{"compound": "H-terminated Si(110) (one H per surface Si atom)", "system": "etch step (*Si)(*SiH)2SiH + HF(g) → (*Si)(*SiH)SiHF + *SiH2 (HF breaking the Si-Si chain bond), periodic slab with a lateral area of 1.25 nm²", "method": "HSE06-D3(BJ)//r2SCAN+rVV10", "remark": "its k-points omit Γ, so the gap may be too wide", "calculated initial thin-slab band gap including surface states [eV]": 2.51, "slab HOMO energy vs. vacuum before the reaction step [eV]": -5.54, "lowest unoccupied level of the slab relative to the vacuum level before reaction [eV]": -3.03, "calculated thin-slab band gap including surface states at the transition state [eV]": 2.45, "calculated gap between the highest occupied and lowest unoccupied levels of the thin slab with adsorbed products, including surface states [eV]": 2.49}
{"compound": "α-cristobalite SiO2(101) with 4.9 single silanols per nm²", "system": "reaction O-Zr(C5H5)(NMe2)2* + H → O-Zr(C5H5)(NMe2)(NMeCH2)* + H2 (hydrogen abstraction by a radical; following O-H* + ZrCp(NMe2)3 → O-Zr(C5H5)(NMe2)2* + HNMe2; the grafted Zr is bonded to one O of the surface), 1.63 nm² cell", "method": "HSE06-D3(BJ)//r2SCAN+rVV10", "calculated band gap of the thin slab before the reaction step (surface states included) [eV]": 4.97, "slab HOMO energy vs. vacuum before reaction [eV]": -5.95, "slab LUMO energy relative to vacuum before the reaction step [eV]": -0.98, "calculated band gap of the thin slab at the transition state (surface states included) [eV]": 2.92, "calculated band gap of the thin slab after the reaction step (surface states included, any gas-phase product removed) [eV]": 2.16, "ε_HOMO of the product slab relative to the vacuum level after removal of any volatile product [eV]": -3.89}